First-principles data

Zr3SnO8 (P-43m); PET-OMat-S+D3(BJ) (machine-learned potential); mean lattice thermal conductivity at 300 K 3.422 W/(m K); mean lattice thermal conductivity at 300 K with a single isotope of each element 3.435 W/(m K)
RhNiZn2 (P4/mmm); r2SCAN+rVV10; volume 12 Å³ per atom